{"compound": "alpha-Al2O3", "space_group": "R-3c", "system": "Mg on Al's site next to Zn on Al's site, charge -1, spin 1/2, about C1 symmetry, nucleus: O with 3 Al at 1.82 to 1.92 Å and 1 Zn at 1.95 Å, 2.66 Å from the atom with the most spin", "method": "HSE06", "remark": "HSE06, which gave the structure, may spread the hole too far", "principal ¹⁷O hyperfine value (smallest in size) [MHz]": 0.70, "principal ¹⁷O hyperfine value (middle in size) [MHz]": 0.82, "principal ¹⁷O hyperfine value (largest in size) [MHz]": -21.1, "core-polarization part of the isotropic ¹⁷O hyperfine coupling [MHz]": 5.75}
{"compound": "monoclinic HfO₂", "space_group": "P2₁/c, #14", "system": "F–Sn complex (F(O)–Sn(Hf)), charge 0, spin 1/2, on the O site with 3 Hf at a mean 2.08 Å, about C1 symmetry, nucleus: O with 3 Hf at 2.13 to 2.21 Å and 1 Sn at 2.21 Å, 2.21 Å from the atom with the most spin", "method": "HSE06", "remark": "this charge is never the stable one", "principal ¹⁷O hyperfine value (smallest in size) [MHz]": -81.6, "principal ¹⁷O hyperfine value (middle in size) [MHz]": -82.1, "principal ¹⁷O hyperfine value (largest in size) [MHz]": -121, "core-polarization part of the isotropic ¹⁷O hyperfine coupling [MHz]": 9.41}
{"compound": "HfSiO4", "space_group": "I41/amd", "system": "La on Hf's site next to a vacancy of O, charge +2, spin 1/2, about C1 symmetry, nucleus: O with 1 Si at 1.65 Å and 2 Hf at 2.10 to 2.88 Å, with the most spin", "method": "HSE06", "remark": "the defect's images may have set the spin's place", "principal ¹⁷O hyperfine value (smallest in size) [MHz]": 39.8, "principal ¹⁷O hyperfine value (middle in size) [MHz]": 40.9, "principal ¹⁷O hyperfine value (largest in size) [MHz]": -244, "core-polarization part of the isotropic ¹⁷O hyperfine coupling [MHz]": 80.1}
{"compound": "monoclinic Ga₂O₃", "system": "Fe–Hf complex (Fe(Ga)–Hf(Ga)), charge +1, spin 5/2, on the Ga site with 6 O at a mean 2.00 Å and the Ga site with 6 O at a mean 2.00 Å, about C1 symmetry, nucleus: O with 3 Ga at 1.87 to 2.09 Å and 1 Fe at 2.05 Å, 2.05 Å from the atom with the most spin", "method": "HSE06", "principal ¹⁷O hyperfine value (smallest in size) [MHz]": -7.60, "principal ¹⁷O hyperfine value (middle in size) [MHz]": -7.81, "principal ¹⁷O hyperfine value (largest in size) [MHz]": -16.4, "core-polarization part of the isotropic ¹⁷O hyperfine coupling [MHz]": 2.36}